When TaMoAuAl5 (Pmm2) (+1% biaxial strain in the (100) plane, other dimensions held) is calculated with PBEsol, the density of states within about 0.2 eV of the Fermi energy is 0.305 states/eV per atom, the energy relative to the unstrained structure is 3.152 meV per atom and the mean in-plane normal stress in the tension-positive convention is 3.193 GPa. We ran r2SCAN+rVV10 on Zn5NiTi2 (I4/mmm) ((110) biaxial strain, ε = -0.5%) and found that its density of states within about 0.2 eV of the Fermi energy is 0.655 states/eV per atom, its energy relative to the unstrained structure is 0.254 meV per atom and its mean in-plane normal stress in the tension-positive convention is -0.586 GPa.